r²SCAN run on Hf₃La₂N₆ [C2/m] finished: bulk elastic modulus = 171 GPa
r²SCAN+U run on Tc₂NiO₈ [P2₁3] finished: gravimetric capacity when filled with Li = 17 mAh/g
HSE run on LuRb₃H₆ [P2₁/c] finished: magnetic moment per atom = 0.0 Bohr magnetons per atom
r²SCAN run on KBa3CaB3N6 [R-3m], (11-20) surface (remark: may be polar) finished: surface formation energy = 1.0 J/m^2
r²SCAN run on Pd₂CaNa₂ [Immm] finished: volume = 23 Å³/atom
r²SCAN run on hexagonal InMnO₃ [P6₃cm] finished: density = 6.29 g/cm³, energy relative to competing phases = -9 meV per atom, E_coh per atom = 4.80 eV per atom
r²SCAN+rVV10 run on SnGe₈As [R3̄m] finished: density = 5.47 g/cm³, energy relative to competing phases = 18 meV per atom, E_coh per atom = 3.90 eV per atom, Fermi-level density of states = 0.12 per eV per atom
r²SCAN+rVV10 run on In₂ZnGeN₄ [I4̄] finished: density = 6.66 g/cm³, energy relative to competing phases = 33 meV per atom, E_coh per atom = 4.02 eV per atom